Formula; Symmetry; Functional; Result
hexagonal Y₃MnInS₇; #173; r²SCAN with spin–orbit coupling; "orbital moment of Mn for c-axis magnetisation 0.006 μB; orbital magnetic moment of manganese with spins along the a axis 0.006 μB"
V5Ru4Ir; P4/mmm; r²SCAN with spin–orbit coupling; "orbital moment of Ir for c-axis magnetisation 0.025 μB; orbital magnetic moment of iridium with spins along the a axis 0.052 μB"
tetragonal RhPt₃; #123; r²SCAN with spin–orbit coupling; "orbital moment of Rh for c-axis magnetisation 0.067 μB; orbital magnetic moment of rhodium with spins along the a axis 0.047 μB"
Ni5Rh2Pd2; P-1; r²SCAN with spin–orbit coupling; "rhodium orbital moment m_orb for the [−0.38 −0.44 1] spin direction 0.065 μB; palladium orbital moment m_orb for the [−0.38 −0.44 1] spin direction 0.034 μB; rhodium orbital moment m_orb for the [1 0.46 0.24] spin direction 0.060 μB; palladium orbital moment m_orb for the [1 0.46 0.24] spin direction 0.032 μB"
CaFeB4; Cmmm; r²SCAN with spin–orbit coupling; Fe orbital magnetic moment (spin quantization axis along b) 0.014 μB
La3BeCrS7; P63; r²SCAN with spin–orbit coupling; "orbital moment of Cr for c-axis magnetisation -0.013 μB; orbital magnetic moment of chromium with spins along the a axis -0.014 μB"
rhombohedral Tl₂Zn₃TcF₁₂; #166; r²SCAN with spin–orbit coupling; "orbital moment of Tc for c-axis magnetisation -0.053 μB; orbital magnetic moment of technetium with spins along the a axis -0.052 μB"
tetragonal BaCaLa₂Co; #123; r²SCAN with spin–orbit coupling; "orbital moment of Ca for c-axis magnetisation 0.003 μB; orbital moment of Co for c-axis magnetisation 0.039 μB; orbital magnetic moment of calcium with spins along the a axis 0.000 μB; orbital magnetic moment of cobalt with spins along the a axis 0.045 μB"
tetragonal MnPtAuZn; #99; r²SCAN with spin–orbit coupling; "orbital moment of Mn for c-axis magnetisation 0.025 μB; orbital magnetic moment of manganese with spins along the a axis 0.011 μB"
tetragonal Ti₆MoCo; #139; r²SCAN with spin–orbit coupling; orbital magnetic moment of cobalt with spins along the a axis 0.046 μB
tetragonal CrMn₂Ru; #123; r²SCAN with spin–orbit coupling; "orbital moment of Cr for c-axis magnetisation -0.005 μB; orbital moment of Mn for c-axis magnetisation 0.016 μB; orbital magnetic moment of chromium with spins along the a axis -0.010 μB; orbital magnetic moment of manganese with spins along the a axis 0.017 μB"
orthorhombic MnAl₂TeO₈; #65; r²SCAN with spin–orbit coupling; "manganese orbital moment m_orb for the [0.17 1 0] spin direction -0.015 μB; manganese orbital moment m_orb for the [1 −0.16 0] spin direction -0.019 μB"